{"formula": "(21-33) twin–matrix interface in WC-type WC", "xc": "DFT-PBEsol", "remark": "not checked against measurements", "E_GB [J m-2]": 3.868}
{"formula": "(431) twin boundary in θ-CuAl2", "xc": "DFT-PBEsol", "remark": "not checked against measurements", "E_GB [J m-2]": 0.500}
{"formula": "Σ65 (740)[001] symmetric tilt grain boundary in fcc Al", "xc": "DFT-PBEsol", "remark": "the same calculation in r2SCAN missed its lab check", "E_GB [J m-2]": 0.569}
{"formula": "asymmetric 35.4° grain boundary (1 -4 1)/(-11 -4 5) (Σ27) in fcc Ir", "xc": "RPBE", "remark": "not checked against measurements", "E_GB [J m-2]": 1.81}
{"formula": "Σ53 (950)[001] symmetric tilt grain boundary in bcc Mo", "xc": "DFT-PBEsol", "remark": "the same calculation in r2SCAN missed its lab check", "E_GB [J m-2]": 2.163}
{"formula": "the Σ9 (110)/(-7-78)[1-10] asymmetric tilt grain boundary in bcc W", "xc": "DFT-r2SCAN", "remark": "this method missed its lab check", "E_GB [J m-2]": 2.96, "area-normalised excess volume [Å]": 0.31}
{"formula": "C11b-WSi2 (411) twin", "xc": "DFT-r2SCAN", "remark": "not checked against measurements", "E_GB [J m-2]": 2.009, "area-normalised excess volume [Å]": 0.22}
{"formula": "asymmetric (1 -3 10)/(1 -1 -6) GB with 68° misorientation in Os2Al3-type Ru2Al3", "xc": "DFT-PBEsol", "remark": "not checked against measurements; a lower structure may exist", "E_GB [J m-2]": 1.57}
{"formula": "the Σ37 (610)[001] symmetric tilt grain boundary in fcc Ag", "xc": "DFT-r2SCAN", "remark": "this method missed its lab check", "E_GB [J m-2]": 0.528, "area-normalised excess volume [Å]": 0.26}
{"formula": "asymmetric 33.6° grain boundary (-2 -13 5)/(-3 -3 2) (Σ33) in bcc Ta", "xc": "DFT-r2SCAN", "remark": "not checked against measurements; a lower structure may exist", "E_GB [J m-2]": 1.36}
{"formula": "symmetric Σ33 [11-2] (714) tilt GB of fcc-Rh", "xc": "RPBE", "remark": "the same calculation in r2SCAN missed its lab check", "E_GB [J m-2]": 1.420}
{"formula": "asymmetric 48.2° grain boundary (5 -7 1)/(-1 -1 1) (Σ15) in L12 Al3Li", "xc": "DFT-PBEsol", "remark": "not checked against measurements", "E_GB [J m-2]": 0.54}
{"formula": "the (22-43)[1-100] symmetric tilt grain boundary in hcp Re", "xc": "DFT-PBEsol", "remark": "the same calculation in r2SCAN missed its lab check; may depend on the cell's size", "E_GB [J m-2]": 1.736}
{"formula": "Σ5 (210)[001] symmetric tilt grain boundary in C11b MoSi2", "xc": "DFT-r2SCAN", "remark": "not checked against measurements", "E_GB [J m-2]": 1.754, "area-normalised excess volume [Å]": 0.16}
{"formula": "(012)-twin boundary in the C54 form of TiSi2", "case": "with a the shortest axis and c the longest", "xc": "RPBE", "remark": "not checked against measurements", "E_GB [J m-2]": 1.324}
{"formula": "the (-102) twin boundary in monoclinic ZrO2", "xc": "DFT-r2SCAN", "remark": "not checked against measurements", "E_GB [J m-2]": 0.915, "excess volume normalized by grain boundary area [Å]": 0.08}
{"formula": "the asymmetric 27.8° grain boundary (2 -8 7)/(-10 4 1) (Σ13) in L12 Al3Lu", "xc": "RPBE", "remark": "not checked against measurements; a lower structure may exist", "E_GB [J m-2]": 0.82}
{"formula": "symmetric [010] tilt grain boundary on the (201) plane in rutile SnO2", "xc": "DFT-HSE06", "remark": "not checked against measurements; may depend on the cell's size", "E_GB [J m-2]": 1.986}
{"formula": "Σ57 (558)[1-10] symmetric tilt grain boundary in bcc Nb", "xc": "DFT-r2SCAN", "remark": "this method missed its lab check", "E_GB [J m-2]": 0.798, "area-normalised excess volume [Å]": 0.06}
{"formula": "the Σ17 (223)[1-10] symmetric tilt grain boundary in diamond-cubic Si", "xc": "DFT-PBEsol", "remark": "not checked against measurements; a lower structure may exist; may depend on the cell's size", "E_GB [J m-2]": 0.415}
{"formula": "Σ9 [1-10] (552)/(-1-12) ATGB in fcc Cu", "xc": "RPBE", "remark": "the same calculation in r2SCAN missed its lab check; may depend on the cell's size", "E_GB [J m-2]": 0.676}
{"formula": "the Σ9 (552)/(-1-12)[1-10] asymmetric tilt grain boundary in bcc Fe", "xc": "DFT-r2SCAN", "remark": "this method missed its lab check; r2SCAN probably overstates its magnetism", "E_GB [J m-2]": 1.331, "excess volume normalized by grain boundary area [Å]": 0.29}
{"formula": "asymmetric 40.5° grain boundary (5 -14 3)/(-5 -13 6) (Σ23) in CsCl-type RuAl", "xc": "DFT-PBEsol", "remark": "not checked against measurements", "E_GB [J m-2]": 1.68}
{"formula": "hcp Os (21-31) twin boundary", "xc": "DFT-r2SCAN", "remark": "this method missed its lab check", "E_GB [J m-2]": 2.339, "area-normalised excess volume [Å]": 0.33}